Calculated properties

Formula; Symmetry; Case; Functional; Remark; Electron affinity [eV]
MoTbO4F; P2_1/c, no. 14; (010)-oriented surface, O-terminated, with O beneath, from the bulk band edges; DFT-r2SCAN; 4f levels left out; 4.97
CaCuO2; P4/mmm; (100) surface, ending in CuO over CaO, from the bulk band edges; DFT-r2SCAN; -; 5.50
PdDy2BaO5; P4/mbm, no. 127; (001)-oriented surface, terminated by half a layer of O, with Dy2O beneath, from the bulk band edges; DFT-HSE06; 4f levels left out; 3.12
Rh2SrO6; P-31m, no. 162; (10-11)-oriented surface, terminated by 2 O, with Rh beneath, from the bulk band edges; DFT-HSE06; -; 5.48
GaBiSr2O6; I4/m, no. 87; (101)-oriented surface, terminated by half a layer of Ga, with O beneath, from the bulk band edges; DFT-HSE06; -; 4.48
calcium borophosphate; P3_121, no. 152; (10-10)-oriented surface, terminated by O (out of CaO), with O, P, Ca (out of CaO) and O beneath, from the bulk band edges; DFT-r2SCAN; -; 1.05
ZnSe2O5; Pbcn; (001) surface, ending in Se over O, from the bulk band edges; DFT-r2SCAN; -; 2.57
Ru2Si3; Pbcn; (100) surface, ending in half a plane of Si over Si and 2 Ru, from the bulk band edges; DFT-r2SCAN; -; 4.27
monopotassium oxalate; P2_1/c, no. 14; (10-2)-oriented surface, K-terminated, with HCO3 beneath, from the bulk band edges; r2SCAN+rVV10; -; 2.86
MoCoTeO6; P2_12_12, no. 18; (013)-oriented surface, terminated by half a layer of O, with half a layer of Te, O (out of CoO2), half a layer of O, Mo, O, O, half a layer of O, CoO (out of CoO2), half a layer of Te, CoO2, half a layer of O and Mo beneath, from the bulk band edges; DFT-HSE06; -; 3.48
copper monoxide; P4_2/mmc, no. 131; (201)-oriented surface, Cu-terminated, with O beneath, from the bulk band edges; DFT-r2SCAN; -; 5.14
monoclinic CuNb2O6; P21/c; (011) surface, ending in O over O and O, from the bulk band edges; DFT-HSE06; -; 4.05
Mg5CdS6; C2/m; (10-1) surface, ending in Mg5CdS6 over Mg5CdS6, from the bulk band edges; DFT-HSE06; -; 2.63
Al2HfO5; Cmcm; (010) surface, ending in 2 O over 2 Al, from the bulk band edges; DFT-r2SCAN; -; 2.78
SnGe3O8; Immm; (011) surface, ending in 2 O over 2 Ge, from the bulk band edges; DFT-HSE06; -; 6.12
LaVO4; P21/c; (102) surface, ending in 2 O (out of LaVO4) over LaVO2 (out of LaVO4) and LaVO4, from the bulk band edges; DFT-r2SCAN; -; 3.76
Ag2SrBaP2; P-3m1, no. 164; (10-11)-oriented surface, terminated by half a layer of Sr, with Ag beneath, from the bulk band edges; r2SCAN+rVV10; -; 1.93
TaAu3Te4; P-43m, no. 215; (100)-oriented surface, terminated by half a layer of Au, with 2 Te beneath, from the bulk band edges; r2SCAN+rVV10; -; 3.16
TbCsSiS4; P2_12_12_1, no. 19; (011)-oriented surface, terminated by S (out of 3 S), with half a layer of Tb, S, Si, 2 S (out of 3 S) and Cs beneath, from the bulk band edges; DFT-HSE06; 4f levels left out; 2.54
MgCd3Te4; Amm2; (100) surface, ending in MgCdTe2 over Cd2Te2, from the bulk band edges; DFT-HSE06; -; 3.93
yttrium pentaphosphide; P2_1/m, no. 11; (10-2)-oriented surface, terminated by half a layer of P, with YP2 beneath, from the bulk band edges; DFT-HSE06; -; 5.31
Mg2CdZnS4; I-42m; (110) surface, ending in CdZnS2 over S, from the bulk band edges; DFT-HSE06; -; 3.76
KNOF2; Pnma, no. 62; (100)-oriented surface, terminated by 2 F, with K beneath, from the bulk band edges; DFT-r2SCAN; -; 3.74
K4Mo2O6S2·3H2O; C2/c, no. 15; (10-1)-oriented surface, K-terminated, with S beneath, from the bulk band edges; DFT-r2SCAN; -; 2.17
V3Ba2O9; P2_1, no. 4; (001)-oriented surface, O-terminated, with BaO beneath, from the bulk band edges; DFT-r2SCAN; -; 3.53
hexagonal perovskite Nb4Ba5O15; -; (0001)-oriented surface, Ba-terminated, with 3 O beneath, from the bulk band edges; DFT-HSE06; -; 1.78
V4Ag2SrO12; P4/nbm, no. 125; (110)-oriented surface, terminated by half a layer of SrAg, with 2 O beneath, from the bulk band edges; DFT-HSE06; -; 2.68
KNiPO4·H2O; Pmn2_1, no. 31; (110)-oriented surface, terminated by H (out of KH), with O, H, O, K (out of KH) and Ni beneath, from the bulk band edges; DFT-HSE06; -; 1.19
Mn2Ba2OSe2F2; I4/mmm, no. 139; (103)-oriented surface, terminated by half a layer of MnO, with Se beneath, from the bulk band edges; DFT-HSE06; -; 1.84
LaBa2SbO6; R-3, no. 148; (01-12)-oriented surface, terminated by 2 O, with LaSb beneath, from the bulk band edges; DFT-HSE06; -; 0.05
Sc2SeS2; Immm; (103) surface, ending in S over Sc2Se, from the bulk band edges; DFT-r2SCAN; -; 4.25
silver indium tungsten oxide; P2/c, no. 13; (100)-oriented surface, terminated by half a layer of Ag, with O beneath, from the bulk band edges; DFT-HSE06; -; 2.01